First-principles data

Ag3Sn (001) (Pmmn)/SnO2 (110) (P4_2/mnm), fit 3 was studied in r2SCAN+rVV10 (remark: this method failed a lab check: work of separation), where its ideal work of separation (W_sep) equals 1.07 J m⁻².
Within r2SCAN+rVV10, FePt (100) (P4/mmm)/ZnS (110) (F-43m) (remark: this method failed a lab check: work of separation) is found to have an ideal work of separation (W_sep) of 1.52 J m⁻².
Within r2SCAN+rVV10, Fm-3m Ca(100) on I-42m Cu2HgGeS4(001) (remark: this method failed a lab check: work of separation) is found to have an ideal work of separation (W_sep) of 4.39 J m⁻².
K (100) (Im-3m)/LiCl (100) (Fm-3m) was studied in r2SCAN+rVV10 (remark: this method failed a lab check: work of separation), where its ideal work of separation (W_sep) equals 0.110 J m⁻².
Within r2SCAN+rVV10, NiAl (110)/Ti-terminated Ti3AlC2 (0001) (312 MAX type) is found to have a separation work of 4.10 J m⁻², a work of adhesion (capped at twice the metal surface energy) of 4.00 J m⁻², an equilibrium wetting angle θ_eq of 0 deg and an equilibrium interfacial distance d_0 of 2.31 Å.
Within r2SCAN+rVV10, PtAl (100) (P2_13)/K2Te (111) (Fm-3m) (remark: this method failed a lab check: work of separation) is found to have an ideal work of separation (W_sep) of 0.659 J m⁻².
Fm-3m PbS(110) on R3m GeTe(11-20) was studied in r2SCAN+rVV10, where its ideal work of separation (W_sep) equals 0.918 J m⁻², its closest atomic contact across the interface equals 2.47 Å and its interfacial dipole energy equals -0.746 eV.
Within r2SCAN+rVV10, Ru (0001) (P6_3/mmc)/YSi2 (11-20) (P6/mmm) is found to have an ideal work of separation (W_sep) of 3.60 J m⁻², a closest atomic contact across the interface of 2.38 Å and a ΔΦ (Ru relative to YSi2) of 1.36 eV.
F-43m AlAs(111)B on P63/mmc InSe(0001), fit 2 was studied in r2SCAN+rVV10, where its ideal work of separation (W_sep) equals 0.439 J m⁻², its closest atomic contact across the interface equals 2.49 Å and its interfacial dipole energy equals 0.533 eV.
Ir(001) on Hf-ended SrHfO3(010) (orthorhombic perovskite structure) was studied in r2SCAN+rVV10 (remark: this method failed a lab check: a work of adhesion's change between two substrates), where its separation work equals 1.83 J m⁻², its work of adhesion (capped at twice the metal surface energy) equals 1.83 J m⁻² and its equilibrium wetting angle θ_eq equals 119 deg.
Pt3Ge (112) (I4/mcm)/Pb2O3 (100) (P2_1/c) was studied in r2SCAN+rVV10 (remark: this method failed a lab check: work of separation), where its ideal work of separation (W_sep) equals 1.40 J m⁻².
RbF (100) (Fm-3m)/Ba3Nb2O8 (01-12) (R-3m) was studied in r2SCAN+rVV10, where its ideal work of separation (W_sep) equals 0.415 J m⁻², its closest atomic contact across the interface equals 2.56 Å and its interfacial dipole energy equals -0.678 eV.
Fm-3m ScS(100) on P63/mcm Ti5Si3(10-10) was studied in r2SCAN+rVV10, where its ideal work of separation (W_sep) equals 2.24 J m⁻², its closest atomic contact across the interface equals 2.44 Å and its ΔΦ (ScS relative to Ti5Si3) equals -0.689 eV.
KO (110) (Cmce)/BeO (11-20) (P6_3mc) was studied in r2SCAN+rVV10, where its ideal work of separation (W_sep) equals 0.717 J m⁻², its closest atomic contact across the interface equals 1.64 Å and its interfacial dipole energy equals -2.32 eV.
Within r2SCAN+rVV10, LaCu2 (10-10) (P6/mmm)/ZrN (100) (Fm-3m) is found to have an ideal work of separation (W_sep) of 2.17 J m⁻², a closest atomic contact across the interface of 1.96 Å and a ΔΦ (LaCu2 relative to ZrN) of 1.88 eV.
Within r2SCAN+rVV10, Cs2ZrCl6 (111) (Fm-3m)/Rb2TeCl6 (111) (Fm-3m) is found to have an ideal work of separation (W_sep) of 0.308 J m⁻², a closest atomic contact across the interface of 3.59 Å and an interfacial dipole energy of -0.294 eV.